We ran DFT (r2SCAN) on Tl6UO12 [No. 148] and found that its magnetic moment is 0.00 Bohr magnetons per atom.
We ran r2SCAN+U on LaCu2O4 [No. 12] and found that its magnetic moment is 0.00 Bohr magnetons per atom.
We ran hybrid DFT (HSE06) on ordered RaHf0.5Ti0.5O3 [No. 225] and found that its magnetic moment is 0.00 Bohr magnetons per atom.
When CuZnSe2 [No. 122] is calculated with DFT (r2SCAN), the magnetic moment is 0.00 Bohr magnetons per atom.
When KTaS2 [P63/mmc] is calculated with DFT (r2SCAN), the magnetic moment is 0.00 Bohr magnetons per atom.
We ran DFT (r2SCAN) on AlSn2NbO6 [No. 146] and found that its magnetic moment is 0.00 Bohr magnetons per atom.
We ran DFT (r2SCAN) on AlN [No. 156] and found that its magnetic moment is 0.00 Bohr magnetons per atom.
When LiNb3 [Cmme] is calculated with DFT (PBEsol), the magnetic moment is 0.00 Bohr magnetons per atom.
When GeSb4As3 [No. 160] is calculated with DFT (r2SCAN), the magnetic moment is 0.00 Bohr magnetons per atom.
When indium beta-alumina (InAl11O17) is calculated with DFT (r2SCAN), the magnetic moment is 0.00 Bohr magnetons per atom.
When Cu4MgNb2Te8 [No. 115] is calculated with DFT (r2SCAN), the magnetic moment is 0.00 Bohr magnetons per atom.
We ran DFT (PBEsol) on Hf4Ta5C6 [Cm] and found that its magnetic moment is 0.00 Bohr magnetons per atom.
We ran DFT (r2SCAN) on BaLaNbVO6 [C2/m] and found that its magnetic moment is 0.00 Bohr magnetons per atom.
We ran DFT (PBEsol) on Sc2IrZn [Fm-3m] and found that its magnetic moment is 0.00 Bohr magnetons per atom.
When NbVO3F [No. 9] is calculated with r2SCAN+U, the magnetic moment is 0.00 Bohr magnetons per atom.
We ran DFT (r2SCAN) on ordered AgGaTe0.5S1.5 [No. 5] and found that its magnetic moment is 0.00 Bohr magnetons per atom.
When BeGa2GeN4 [No. 121] is calculated with DFT (r2SCAN), the magnetic moment is 0.00 Bohr magnetons per atom.
When Sr3PbO4 [No. 42] is calculated with DFT (r2SCAN), the magnetic moment is 0.00 Bohr magnetons per atom.
We ran r2SCAN+U on Pt2TiO6 [No. 58] and found that its magnetic moment is 0.00 Bohr magnetons per atom.
When Zn2TeSe [I-42d] is calculated with HSE06+D3, the magnetic moment is 0.00 Bohr magnetons per atom.
When BaLa5In2 [No. 123] is calculated with DFT (PBEsol), the magnetic moment is 0.00 Bohr magnetons per atom.
When KAuGe [P213] is calculated with DFT (r2SCAN), the magnetic moment is 0.00 Bohr magnetons per atom.
We ran DFT (PBEsol) on Ra3Bi4O12 [No. 65] and found that its magnetic moment is 0.00 Bohr magnetons per atom.
We ran r2SCAN+U on KLaMn2O6 [Fm-3m] and found that its magnetic moment is 0.00 Bohr magnetons per atom.
When Al2N3H3 [No. 36] is calculated with DFT (r2SCAN), the magnetic moment is 0.00 Bohr magnetons per atom.
We ran DFT (r2SCAN) on YCo2Si2 [I4/mmm] and found that its magnetic moment is 0.00 Bohr magnetons per atom.
When calcite-type MgCO3 is calculated with r2SCAN+rVV10, the magnetic moment is 0.00 Bohr magnetons per atom.
When FeTlAlH6 [No. 12] is calculated with r2SCAN+rVV10, the magnetic moment is 0.00 Bohr magnetons per atom.
When Tl2Se [No. 166] is calculated with r2SCAN+rVV10, the magnetic moment is 0.00 Bohr magnetons per atom.
We ran DFT (r2SCAN) on YIr4Sn3Sb9 [No. 1] and found that its magnetic moment is 0.00 Bohr magnetons per atom.
We ran r2SCAN+U+rVV10 on VF2 [No. 59] and found that its magnetic moment is 0.00 Bohr magnetons per atom.
We ran DFT (r2SCAN) on Mg3MoO6 [No. 146] and found that its magnetic moment is 0.00 Bohr magnetons per atom.